Simulation summary

formula  space group  theory  result
tetragonal Ir2 Nb1 Ti5  P-4m2, #115  r2SCAN  maximum local spin magnetic moment μ_spin within a sphere 0.30 Bohr magnetons; energy difference E_non-AM − EAM between the most stable non-altermagnetic and altermagnetic orders -0.2 meV per magnetic atom
triclinic Mo1 O6 Sr1 V1  P1, #1  r2SCAN+U  C24 4.8 GPa; C25 17.3 GPa; C26 -1.3 GPa; C34 0.1 GPa; C35 1.0 GPa; C36 1.3 GPa
orthorhombic Ba1 Np2 S4  Cmcm, #63  r2SCAN+rVV10  plasma frequency 0.35 eV; Fermi velocity vF (rms) 1.44 ×10⁵ m/s; interconnect figure of merit ρλ 681 ×10⁻¹⁶ Ω m²; lowest free-carrier plasma energy 0.25 eV; maximum Drude plasma frequency 0.39 eV; ρλ product along the best axis 569 ×10⁻¹⁶ Ω m²
Nb4MoIr5  P4/mmm  r2SCAN  ε2^inter(0.5 eV) 38; ε2^inter(0.75 eV) 26; ε2^inter(1 eV) 18; ε2^inter(1.25 eV) 13; ε2^inter(1.5 eV) 16; ε2^inter(2 eV) 27